Simulation summary

CaLa3Se4 (Cmmm), I substituting for Se (next to 2 Ca and 4 La), 1 in 16 / HSE06 / DOS near EF (about ±0.4 eV) 0.421 states/eV per atom